DFT results

We ran r²SCAN on Ir2FeMn in I4/mmm and found that its highest magnetic moment on any atom is 3.49 Bohr magnetons, its μ_0M_s is 0.00 T, its unsigned degree of spin polarisation at EF is 0.0 % and its E(lowest non-FM order) − E(FM) is -69.9 meV per magnetic atom. When MnLi2Te2 in Ibam is calculated with r2SCAN+rVV10, the highest magnetic moment on any atom is 4.11 Bohr magnetons, the μ_0M_s is 0.00 T and the E(lowest non-FM order) − E(FM) is -245 meV per magnetic atom.